Simulation summary

When ScNiP (Pnma, orthorhombic) is calculated with r2SCAN meta-GGA, the density is 5.39 g/cm³, the cohesive energy is 5.30 eV/atom and the states at Fermi level is 0.05 per eV per atom.